First-principles data

Task: estimate the r²SCAN result for tetragonal Ir2InB2 [I4/mmm].
Answer: calculated density 13.70 g/cc, energy relative to competing phases 15 meV/atom, cohesion energy 6.02 eV/atom and N(E_F) 0.35 per eV per atom